* the transition state of the gas-phase ligand exchange NbI5 + Al(C2H5)3 → Nb(C2H5)I4 + Al(C2H5)2I, singlet path, step 1 of 2: ωB97X-D3(BJ) r_Al–I (bond formed during the reaction) 3.47 Å, Al-I MBO (bond formed on reaction) 0.09
* cubic C in Fd-3m, #227, substitutional magnesium dopant complexed with a substitutional oxygen dopant (Mg_C–O_C), charge +2, spin 1, about C3v symmetry, nucleus: C with 4 C at 1.53 to 1.54 Å, 3.71 Å from the atom with the most spin, mean of 6 alike: HSE06 smallest-magnitude principal value of the ¹³C hyperfine tensor 1.52 MHz, principal ¹³C hyperfine coupling constant of intermediate magnitude 1.64 MHz, ¹³C hyperfine tensor eigenvalue with the largest absolute value 4.07 MHz, core-polarization contribution to the ¹³C isotropic hyperfine coupling constant -0.68 MHz